Computed values

IrCd$_2$ [Fm-3m]
functional: WC
density of states within about 0.2 eV of the Fermi energy: 0.422 states/eV per atom
Fermi-surface average of v$_F$: 6.104 10⁵ m/s

MgRh$_5$ [R32]
functional: LDA
density of states within about 0.2 eV of the Fermi energy: 1.375 states/eV per atom

PbGe [Pmma], same cell size and shape as SnGe
functional: PBEsol
density of states within about 0.2 eV of the Fermi energy: 0.223 states/eV per atom
Fermi-surface average of v$_F$: 5.187 10⁵ m/s

Ca2IrZn6 [P-3m1]
functional: r2SCAN
remark: doubtful
density of states within about 0.2 eV of the Fermi energy: 0.315 states/eV per atom

Hf$_2$RuZn [P4/mmm]
functional: r2SCAN+rVV10
density of states within about 0.2 eV of the Fermi energy: 0.286 states/eV per atom
Fermi-surface average of v$_F$: 4.090 10⁵ m/s

gamma'-MoC [P63/mmc], at 8 GPa
functional: HSE06
density of states within about 0.2 eV of the Fermi energy: 0.267 states/eV per atom

Nb3TiRh2 [P4mm]
functional: MS-B86bl
density of states within about 0.2 eV of the Fermi energy: 0.892 states/eV per atom

Co$_2$Ge$_2$STe$_3$ [R3m], same cell size and shape as Sn$_2$Ge$_2$STe$_3$
functional: PBEsol
density of states within about 0.2 eV of the Fermi energy: 0.632 states/eV per atom
degree of spin polarisation around E$_F$: 14.73 %
maximum atom-resolved spin moment: 0.643 μB

MgSc$_2$Pd$_3$ [P4/mmm]
functional: r2SCAN
density of states within about 0.2 eV of the Fermi energy: 0.504 states/eV per atom
intraband plasma frequency ω$_p$ (isotropic average): 6.070 eV
ω$_p$ (basal plane): 5.842 eV
bare c-axis plasma frequency ω$_p$,c: 6.502 eV
directionally averaged resistivity–mean free path product: 9.413 10⁻¹⁶ Ω m²
in-plane ρλ product: 10.42 10⁻¹⁶ Ω m²

WCo3In2 [P4/mmm]
functional: r2SCAN
density of states within about 0.2 eV of the Fermi energy: 0.844 states/eV per atom

Li$_2$B [R-3m]
functional: BLYP
density of states within about 0.2 eV of the Fermi energy: 0.277 states/eV per atom

LaRh$_2$Zn$_3$ [P6/mmm], uniaxial strain ε = +2% along [1-100]
functional: vdW-DF3-opt1
density of states within about 0.2 eV of the Fermi energy: 0.483 states/eV per atom

cubic perovskite BaMoO$_3$, uniaxial strain ε = -3% along [111]
functional: PBEsol
density of states within about 0.2 eV of the Fermi energy: 0.360 states/eV per atom
total energy per atom referenced to zero strain: 8.857 meV per atom
σ (uniaxial, tension positive): -7.238 GPa

Pb2GeSi7 [R3m], on the lattice of Sn2GeSi7
functional: r2SCAN
density of states within about 0.2 eV of the Fermi energy: 0.091 states/eV per atom

ordered Nb$_2$W$_{0.5}$Mo$_{0.5}$ [P-3m1]
functional: SG4
density of states within about 0.2 eV of the Fermi energy: 0.939 states/eV per atom

Ti3Mo [Cmcm]
functional: WC
density of states within about 0.2 eV of the Fermi energy: 1.422 states/eV per atom

TaWGeSi$_3$ [P4mm]
functional: r2SCAN-L
density of states within about 0.2 eV of the Fermi energy: 0.225 states/eV per atom

ZrRhAuZn [I-4m2]
functional: HSEsol
remark: doubtful: the average over energy may be far from the value at the Fermi level itself, and can even change the other way
density of states within about 0.2 eV of the Fermi energy: 0.199 states/eV per atom

CrB-type ScSi
functional: r2SCAN
density of states within about 0.2 eV of the Fermi energy: 0.482 states/eV per atom
Fermi-surface average of v$_F$: 4.524 10⁵ m/s

cubic ZrN, uniaxial strain ε = +1.2% along [001]
functional: HSEsol
density of states within about 0.2 eV of the Fermi energy: 0.275 states/eV per atom
Fermi-surface average of v$_F$: 12.06 10⁵ m/s
total energy per atom referenced to zero strain: 3.155 meV per atom
σ (uniaxial, tension positive): 6.867 GPa

VSb$_2$ [I4/mcm], -1% (110) biaxial strain
functional: WC
density of states within about 0.2 eV of the Fermi energy: 0.846 states/eV per atom

Y$_2$ZrP$_3$ [I4/mmm]
functional: r2SCAN
density of states within about 0.2 eV of the Fermi energy: 0.252 states/eV per atom
polycrystalline shear modulus in the Voigt-Reuss-Hill approximation: 73.30 GPa
E$_{Hill}$: 178.4 GPa
stiffness matrix element C11: 195.9 GPa
stiffness matrix element C12: 85.77 GPa
stiffness matrix element C13: 32.33 GPa

YRu$_2$Zn$_2$C [P4/mmm]
functional: BLYP
density of states within about 0.2 eV of the Fermi energy: 0.477 states/eV per atom

A15 Zr$_3$Sn
functional: HSE12
density of states within about 0.2 eV of the Fermi energy: 1.044 states/eV per atom

ZnPt$_5$ [C2/m]
functional: r2SCAN
density of states within about 0.2 eV of the Fermi energy: 0.968 states/eV per atom

CuZnAs [Cmcm]
functional: HSE06
density of states within about 0.2 eV of the Fermi energy: 0.250 states/eV per atom

WRu$_3$Al$_2$ [P4/mmm], +2% (100) biaxial strain, out-of-plane dimension fixed
functional: r2SCAN+SOC
density of states within about 0.2 eV of the Fermi energy: 0.487 states/eV per atom
average in-plane normal stress (+ tensile, − compressive): 10.16 GPa

SrPtP [P-6m2]
functional: PBEsol
density of states within about 0.2 eV of the Fermi energy: 0.422 states/eV per atom
Fermi-surface average of v$_F$: 6.627 10⁵ m/s

CoNi$_7$ [Fm-3m], same cell size and shape as CoIr$_7$
functional: PBEsol
density of states within about 0.2 eV of the Fermi energy: 2.039 states/eV per atom
degree of spin polarisation around E$_F$: -83.90 %
maximum atom-resolved spin moment: 2.010 μB

FeGaGe [F-43m]
functional: PBEsol+SOC
density of states within about 0.2 eV of the Fermi energy: 0.848 states/eV per atom

GaP [P-6m2]
functional: LDA
density of states within about 0.2 eV of the Fermi energy: 0.400 states/eV per atom
Fermi-surface average of v$_F$: 10.73 10⁵ m/s
E − E$_{ZB}$: 488.5 meV per atom

Ti$_2$Ru$_3$In [P4/mmm]
functional: PBEsol
density of states within about 0.2 eV of the Fermi energy: 0.516 states/eV per atom
polycrystalline shear modulus in the Voigt-Reuss-Hill approximation: 97.98 GPa
E$_{Hill}$: 255.0 GPa
stiffness matrix element C11: 377.0 GPa
stiffness matrix element C12: 129.7 GPa
stiffness matrix element C13: 146.5 GPa